First-principles data

Mo(NH3)F3(ad) → Mo(NH2)F3(ad) + H(ad) on β-Mo2N(001) (Mo/N-terminated) by rev-vdW-DF2 → N-H distance in the transition state (breaking bond) 1.28 Å, magnitude of the transition state's imaginary frequency (rigid slab) 960 cm-1, net Bader charge on the adsorbate in the transition state -1.07 e, zero-point correction to the forward barrier -0.15 eV
Al-doped polar orthorhombic HfO2 (Pca2₁) with Al on 6.25% of cation sites and charge-compensating vacancies on 1.56% of O sites, lattice-matched to the polar phase's (111) plane under -2% biaxial strain, own minimum-energy orientation, cation disorder from a single Hf30Al2O63 SQS by DFT (r2SCAN) (remark: not checked against measurements; the polar phase is strongly distorted; the best-oriented polar phase is strongly distorted) → energy relative to the polar Pca21 film 0.0 meV per formula unit
melt-quenched amorphous InGaZnO4 (quench rate 270 K/ps), O atom (bonded to 2 In, 1 Ga and 1 Zn; 3.41 Å from the defect) at interstitial H (charge +1; as a hydroxyl; nearest metals In at 2.4 Å, In at 2.6 Å, Zn at 2.8 Å, Zn at 2.8 Å and Ga at 2.8 Å) by HSE06 on r2SCAN geometries (remark: such values missed their lab check; a learned potential made the glass) → quadrupole coupling C_Q of ¹⁷O 3.21 MHz
the aqueous cleavage of the Si-C bond of Si(OH)2F-CH3 (a cluster model of a low-k organosilicate) by water, 3 further explicit waters, in pure water, direct path with no adduct by LC-ωPBE-D3(BJ)/SMD//B3LYP-D4 (remark: this method missed its lab check) → Gibbs energy barrier at 25 °C (largest rise from the reactants or any minimum reached first) 184.3 kJ/mol, log10 of the Eyring rate per bond in s⁻¹ (25 °C, in pure water) -19.5